DFT results

Mn2RhSe4 [No. 12], spins parallel
functional: N12
remark: doubtful: it relaxed to a cell whose proportions differ from the given one's by over 8%
magnetic moment: 0.38 μB/atom

Mn5FeCo4 [P4/mmm]
functional: DFT-PBEsol
magnetic moment: 1.89 μB/atom